We ran HISS on triclinic Co4Pd5PtNi2 [P1] (P1 order with 35% unlike pairs) (remark: doubtful: it includes the strain energy of another functional's geometry) and found that its energy relative to the P1 order with 40% unlike pairs is -3.830 meV/atom.